Within harmonic transition-state theory on r2SCAN+rVV10//rev-vdW-DF2, the reaction MoOCl3* → MoCl3* + O* on Mo(110) precovered with 8.0 Cl per nm² (1.12 nm² cell) (remark: the same calculation in rev-vdW-DF2 missed its lab check on clean surfaces' barriers; the layer rearranges into a higher form than its reference, and a lower one may exist; may be too fast, as any rise to the separated fragments isn't counted) is found to have a decadic logarithm of the forward rate coefficient in s⁻¹ at 200 °C of 3.0, a decadic logarithm of the forward rate coefficient in s⁻¹ at 300 °C of 4.7, a decadic logarithm of the forward rate coefficient in s⁻¹ at 400 °C of 5.9 and a log10 of the reactive sticking coefficient at 300 °C, neglecting site blocking by the layer of -7.1.
Within harmonic transition-state theory on RPBE//rev-vdW-DF2, the reaction Rh(MeCp)(chd)* → Rh(cyclo[CH2CHCHCHCHCH])(MeCp)* + H* on Rh(111) precovered with 7.6 O per nm² (1.57 nm² cell, chd: 1,3-cyclohexadiene) (remark: includes a transfer of charge that depends on the cell, and is probably overstated; the layer has a lower arrangement that the search missed; the layer rearranges into a higher form than its reference, and a lower one may exist; the search may have missed a lower arrangement of the layer; may be too fast, as any rise to the separated fragments isn't counted) is found to have a decadic logarithm of the forward rate coefficient in s⁻¹ at 200 °C of 4.4, a decadic logarithm of the forward rate coefficient in s⁻¹ at 300 °C of 5.8 and a decadic logarithm of the forward rate coefficient in s⁻¹ at 400 °C of 6.8.
the reaction HCOOH* → HCO* + OH* on Ru(10-15) precovered with 2.4 Me-amd per nm² (1.69 nm² cell, Me-amd: N,N'-dimethylacetamidinate) was studied in harmonic transition-state theory on r2SCAN+rVV10//rev-vdW-DF2 (remark: the same calculation in rev-vdW-DF2 missed its lab check on clean surfaces' barriers), where its decadic logarithm of the forward rate coefficient in s⁻¹ at 200 °C equals 10.9, its decadic logarithm of the forward rate coefficient in s⁻¹ at 300 °C equals 11.1 and its decadic logarithm of the forward rate coefficient in s⁻¹ at 400 °C equals 11.2.
the dissociation of adsorbed CH3CH(CH3)OH into adsorbed CH3CH(CH2)OH and H on Cl-precovered Ir(111) (7.8 Cl atoms per nm²) (cell cross-section 1.03 nm^2) was studied in harmonic transition-state theory on RPBE//rev-vdW-DF2 (remark: the layer rearranges into a higher form than its reference, and a lower one may exist; the search may have missed a lower arrangement of the layer; may be too fast, as any rise to the separated fragments isn't counted; the reactant is unbound in this method, so this means little), where its decadic logarithm of the forward rate coefficient in s⁻¹ at 200 °C equals -2.0, its decadic logarithm of the forward rate coefficient in s⁻¹ at 300 °C equals 0.4 and its decadic logarithm of the forward rate coefficient in s⁻¹ at 400 °C equals 2.2.